Relaxed structures from a DFT study of H at the Σ9 (221)[1-10] symmetric tilt grain boundary in fcc Ir

They can include metastable forms and reference structures, such as a clean host or a free molecule. Learned potentials proposed many of the starting structures, and made any amorphous part.

A bicrystal and its third vector (HIr152), relaxed in r2SCAN:
153
Lattice="5.4376 8.1564 0.0039 -5.4376 8.1564 0.0039 0 0.0119 24.9819" pbc="T T T"
Ir -3.399 6.169 0.543
Ir -0.68 6.17 0.542
Ir 2.039 6.169 0.547
Ir -0.68 14.326 0.548
Ir -4.758 8.352 1.172
Ir -2.039 8.352 1.167
Ir 0.68 8.352 1.167
Ir 3.399 8.352 1.168
Ir -0.68 2.531 1.715
Ir -3.398 10.687 1.724
Ir -0.68 10.687 1.721
Ir 2.039 10.687 1.72
Ir -2.039 4.752 2.4
Ir 0.68 4.752 2.404
Ir -2.039 12.909 2.407
Ir 0.679 12.909 2.407
Ir -3.399 7.017 3.054
Ir -0.68 7.017 3.052
Ir 2.039 7.017 3.058
Ir -0.68 15.174 3.059
Ir 0.679 1.138 3.674
Ir -2.039 9.295 3.674
Ir 0.68 9.295 3.674
Ir 3.399 9.295 3.674
Ir -0.68 3.394 4.302
Ir 2.039 3.394 4.308
Ir -0.68 11.55 4.309
Ir 2.039 11.551 4.308
Ir -2.039 5.661 4.968
Ir 0.679 5.661 4.972
Ir 3.398 5.662 4.972
Ir 0.68 13.819 4.976
Ir -3.399 7.951 5.6
Ir -0.68 7.951 5.598
Ir 2.039 7.951 5.604
Ir 4.758 7.952 5.601
Ir 0.679 2.037 6.24
Ir -2.039 10.195 6.24
Ir 0.68 10.195 6.24
Ir 3.399 10.194 6.24
Ir -0.68 4.28 6.872
Ir 2.039 4.282 6.875
Ir -0.68 12.44 6.877
Ir 2.039 12.438 6.875
Ir -2.04 6.568 7.494
Ir 0.681 6.568 7.498
Ir 3.4 6.571 7.501
Ir 0.678 14.728 7.505
Ir -3.399 8.838 8.177
Ir -0.68 8.836 8.167
Ir 2.039 8.838 8.173
Ir 4.758 8.839 8.176
Ir 0.681 2.935 8.804
Ir -2.041 11.096 8.802
Ir 0.681 11.096 8.802
Ir 3.397 11.091 8.804
Ir -3.398 5.217 9.419
Ir -0.68 5.211 9.408
Ir 2.039 5.217 9.423
Ir -0.68 13.375 9.424
Ir -2.053 7.475 10.047
Ir -4.759 7.482 10.077
Ir 0.693 7.475 10.051
Ir 3.399 7.482 10.077
Ir -0.68 9.725 10.745
Ir -0.68 1.544 10.77
Ir -3.398 9.699 10.777
Ir 2.039 9.698 10.773
Ir -2.044 3.878 11.301
Ir 0.684 3.878 11.305
Ir -2.039 12.04 11.307
Ir 0.679 12.04 11.307
Ir -0.68 6.035 11.942
Ir -3.401 6.062 11.941
Ir 2.042 6.062 11.945
Ir -0.68 14.223 11.944
H -0.68 7.836 11.989
Ir 0.68 2.008 13.042
Ir -2.046 10.18 13.048
Ir 0.686 10.18 13.048
Ir 3.398 10.164 13.042
Ir -3.4 7.98 13.658
Ir -0.68 7.996 13.704
Ir 2.04 7.98 13.662
Ir 4.758 7.979 13.655
Ir -2.04 5.653 14.224
Ir 0.68 5.653 14.228
Ir 3.398 5.653 14.218
Ir 0.68 13.809 14.222
Ir -0.68 3.426 14.898
Ir 2.038 3.427 14.905
Ir -0.68 11.584 14.904
Ir 2.04 11.583 14.904
Ir 0.678 1.161 15.556
Ir -2.042 9.321 15.561
Ir 0.683 9.321 15.561
Ir 3.4 9.317 15.556
Ir -3.397 7.042 16.17
Ir -0.68 7.031 16.197
Ir 2.037 7.042 16.174
Ir -0.68 15.198 16.173
Ir -2.04 4.783 16.805
Ir 0.681 4.783 16.809
Ir -2.039 12.941 16.809
Ir 0.68 12.941 16.809
Ir -0.68 2.515 17.47
Ir -3.4 10.673 17.482
Ir -0.68 10.672 17.474
Ir 2.041 10.673 17.479
Ir -4.758 8.384 18.109
Ir -2.04 8.384 18.109
Ir 0.68 8.384 18.109
Ir 3.398 8.384 18.105
Ir -3.398 6.14 18.738
Ir 2.039 6.14 18.742
Ir -0.68 14.296 18.74
Ir -0.68 6.138 18.75
Ir -2.038 3.896 19.375
Ir 0.679 3.896 19.379
Ir -2.04 12.052 19.376
Ir 0.68 12.052 19.376
Ir -0.68 1.609 20.002
Ir -3.399 9.765 20.011
Ir -0.68 9.765 20.006
Ir 2.04 9.765 20.007
Ir -4.758 7.497 20.669
Ir -2.04 7.497 20.671
Ir 0.68 7.497 20.675
Ir 3.399 7.497 20.669
Ir -3.4 5.241 21.304
Ir -0.68 5.24 21.304
Ir 2.04 5.241 21.308
Ir -0.68 13.396 21.305
Ir 0.679 2.963 21.925
Ir -2.04 11.119 21.923
Ir 0.68 11.119 21.923
Ir 3.399 11.119 21.925
Ir -3.399 8.855 22.58
Ir -0.68 8.856 22.575
Ir 2.039 8.855 22.576
Ir 4.758 8.854 22.575
Ir -2.04 6.633 23.258
Ir 0.68 6.633 23.262
Ir 3.398 6.634 23.257
Ir 0.68 14.79 23.261
Ir -0.68 4.297 23.812
Ir 2.039 4.298 23.814
Ir -0.68 12.455 23.813
Ir 2.039 12.455 23.814
Ir 0.68 2.115 24.435
Ir -2.039 10.272 24.434
Ir 0.679 10.272 24.434
Ir 3.398 10.271 24.435

A bicrystal and its third vector (HIr76), relaxed in r2SCAN:
77
Lattice="5.4376 0 0 2.7188 8.1564 0.0073 0.0001 0.0222 25.0094" pbc="T T T"
Ir 4.759 6.176 0.546
Ir 7.478 6.177 0.546
Ir 0.681 0.202 1.169
Ir 3.399 0.202 1.169
Ir 2.04 2.535 1.724
Ir 4.759 2.537 1.723
Ir 3.399 4.761 2.407
Ir 6.119 4.76 2.407
Ir 4.759 7.023 3.058
Ir 7.478 7.024 3.058
Ir 0.681 1.145 3.678
Ir 3.399 1.145 3.678
Ir 2.04 3.4 4.306
Ir 4.759 3.399 4.308
Ir 3.399 5.665 4.976
Ir 6.118 5.665 4.976
Ir 4.759 7.954 5.604
Ir 7.477 7.953 5.605
Ir 0.68 2.04 6.242
Ir 3.399 2.04 6.242
Ir 2.04 4.285 6.879
Ir 4.759 4.285 6.879
Ir 3.4 6.569 7.5
Ir 6.117 6.569 7.5
Ir 2.04 0.681 8.175
Ir 4.759 0.679 8.179
Ir 3.401 2.936 8.802
Ir 6.117 2.936 8.802
Ir 2.04 5.217 9.429
Ir 4.759 5.212 9.418
Ir 3.387 7.474 10.059
Ir 6.13 7.474 10.059
Ir 4.759 1.548 10.782
Ir 2.04 1.562 10.757
Ir 3.397 3.879 11.306
Ir 6.121 3.879 11.306
Ir 4.759 6.036 11.964
Ir 2.04 6.059 11.962
H 4.759 7.84 12.012
Ir 3.406 2.038 13.064
Ir 6.112 2.038 13.064
Ir 4.759 8.009 13.727
Ir 7.478 7.994 13.684
Ir 3.4 5.675 14.255
Ir 6.119 5.675 14.255
Ir 2.041 3.443 14.926
Ir 4.759 3.442 14.927
Ir 0.68 1.181 15.583
Ir 3.401 1.181 15.583
Ir 4.76 7.049 16.228
Ir 7.478 7.06 16.202
Ir 3.4 4.801 16.832
Ir 6.119 4.801 16.832
Ir 2.041 2.532 17.5
Ir 4.76 2.538 17.507
Ir 0.681 0.249 18.135
Ir 3.401 0.249 18.135
Ir 4.76 6.157 18.78
Ir 7.478 6.161 18.769
Ir 3.398 3.916 19.405
Ir 6.121 3.916 19.405
Ir 2.041 1.632 20.032
Ir 4.76 1.632 20.034
Ir 3.399 7.521 20.703
Ir 6.12 7.521 20.703
Ir 2.041 5.265 21.333
Ir 4.76 5.265 21.332
Ir 3.4 2.988 21.953
Ir 6.119 2.988 21.953
Ir 2.041 0.726 22.602
Ir 4.76 0.725 22.603
Ir 3.4 6.658 23.286
Ir 6.119 6.657 23.286
Ir 2.041 4.324 23.842
Ir 4.759 4.323 23.844
Ir 3.4 2.142 24.464
Ir 6.119 2.142 24.464

A bicrystal and its third vector (HIr38), relaxed in r2SCAN:
39
Lattice="2.7188 0 -0.0001 0 8.1564 0.0129 -0.0005 0.0394 25.0574" pbc="T T T"
Ir 2.038 6.179 0.543
Ir 0.679 0.203 1.167
Ir 2.039 2.537 1.722
Ir 0.679 4.762 2.404
Ir 2.039 7.026 3.057
Ir 0.679 1.147 3.676
Ir 2.039 3.401 4.304
Ir 0.679 5.666 4.972
Ir 2.039 7.955 5.602
Ir 0.679 2.041 6.241
Ir 2.039 4.286 6.878
Ir 0.679 6.568 7.494
Ir 2.039 0.68 8.177
Ir 0.679 2.936 8.798
Ir 2.039 5.214 9.421
Ir 0.679 7.473 10.044
Ir 2.038 1.568 10.774
Ir 0.68 3.881 11.302
Ir 2.038 6.038 11.987
H 2.042 7.841 12.046
Ir 0.678 2.084 13.096
Ir 2.038 8.04 13.763
Ir 0.679 5.716 14.301
Ir 2.038 3.479 14.96
Ir 0.679 1.221 15.625
Ir 2.038 7.087 16.269
Ir 0.679 4.836 16.874
Ir 2.038 2.57 17.547
Ir 0.679 0.285 18.181
Ir 2.038 6.193 18.824
Ir 0.679 3.951 19.451
Ir 2.038 1.669 20.078
Ir 0.679 7.557 20.749
Ir 2.038 5.3 21.378
Ir 0.679 3.025 21.999
Ir 2.038 0.762 22.648
Ir 0.679 6.693 23.331
Ir 2.038 4.359 23.89
Ir 0.679 2.178 24.51
